| formula | symmetry | system | theory | remark | result |
|---|---|---|---|---|---|
| 4H-SiC | P63mc | interstitial H next to interstitial N, 4H polytype, charge +1, Cs symmetry, local vibrational mode: the 2nd highest of 5, a bend or wag of H across its bond to C | DFT-r2SCAN | - | share of the mode's kinetic energy (on the defect's H) 0.89; share of the mode's kinetic energy (on the defect's N) 0.08; share of the mode's kinetic energy (on a C 1.09 Å from the defect's H) 0.03; angle of the motion from the c axis (for the defect's H) 50 degrees |
| α-quartz SiO2 | P3221 | C on O's site, charge +2, C1 symmetry, local vibrational mode: the only one found about its light atoms, mainly a stretch of O-C | DFT-r2SCAN | further local modes may be missing | share of the mode's kinetic energy (on the defect's C) 0.58; share of the mode's kinetic energy (on an O 1.27 Å from the defect's C) 0.39; angle of the motion from the c axis (for the defect's C) 35 degrees |